Computed values

| Formula | Symmetry | Theory | Theoretical band gap [eV] |
|---|---|---|---|
| tetragonal ScPt2Zn | No. 139 | LDA | 0.00 |